First-principles data

Formula; Case; Method; Length of the new Si-P bond in the product [Å]; Length of the new H-In bond in the product [Å]
bare InP(111)A(2×2) slab; "reaction SiH4(g) → SiH3* + H* (dissociative adsorption; SiH3 goes to the P atom and H to the In atom) at two bonded surface atoms (bare In and bare P), lateral cell area of 1.80 nm²"; r2SCAN+rVV10; 2.25; 1.74